First-principles data

HSE06+D3(BJ)-ATM run on HgMg3Zn2S4Se2 [Cm, No. 8] (remark: doubtful: it includes the strain energy of another functional's geometry) finished: ΔE_mix vs. Cm HgZn5S4Se2 and Cm HgMg5S4Se2 = 10.64 meV/atom